Simulation summary

With r2SCAN+rVV10 with HSE06 band edges, we obtain for tantalum (111) (Im$\bar{3}$m)/hafnium oxide (111) (Fm$\bar{3}$m) (remark: this method failed a lab check: a barrier's change between two metals on one substrate) an n-type SBH of 1.78 eV and a p-type SBH of 3.65 eV.
Calculations on Fm-3m NdS(100) on Pnma ZrGe(110) with r2SCAN+rVV10 yield a work of separation W$_{sep}$ of 1.21 J/m², a shortest distance across the interface of 2.63 Å and a work function difference (NdS minus ZrGe) of -1.29 eV.
Calculations on VB2 on AlAs(001) with r2SCAN with HSE06 band edges (remark: this method failed its lab check) yield an n-type SBH of 1.04 eV and a p-type SBH of 0.95 eV.
Calculations on SrN$_6$ (113) (Fddd) covered by indium germanate (010) (C2/m) with r2SCAN+rVV10 yield a work of separation W$_{sep}$ of 1.19 J/m², a shortest distance across the interface of 2.27 Å and an interface dipole (ID) of 1.21 eV.
With r2SCAN+rVV10 with HSE06 band edges, we obtain for cesium (110) (Im$\bar{3}$m)/beryllium oxide (11$\bar{2}$0) (P6$_3$mc) (remark: this method failed a lab check: a barrier's change between two metals on one substrate) an n-type SBH of 2.77 eV and a p-type SBH of 6.82 eV.
Calculations on tungsten mononitride (10$\bar{1}$0) (P$\bar{6}$m2) covered by lanthanum oxide (0001) (P$\bar{3}$m1) with r2SCAN+rVV10 (remark: this method missed its lab check) yield an out-of-plane static dielectric constant of the film of 25.3.
Calculations on Ni(111) on ThO2(110) (fluorite structure) with r2SCAN+rVV10 with HSE06 band edges yield an n-type SBH of 3.08 eV.
With r2SCAN+rVV10, we obtain for hafnium oxide (010) (Pbca) covered by FeNi (001) (P4/mmm) a shortest distance across the interface of 2.05 Å and an interface dipole (ID) of 1.38 eV.